DFT results

compound; functional; remark; absorption threshold for vertical transitions at α = 1 μm⁻¹ [eV]; theoretical energy difference ΔE (absorption onset minus band gap) [eV]; absorption threshold for vertical transitions at α = 10 μm⁻¹ [eV]; linear absorption coefficient (direct transitions, 589 nm) [per μm]; maximum theoretical PV efficiency for a 0.5-micrometer-thick absorber (direct absorption only) [%]
orthorhombic perovskite TbScO3; r²SCAN shifted to the HSE06 gap; 4f levels left out; 6.44; 0.09; 6.70; 0.00; 0.0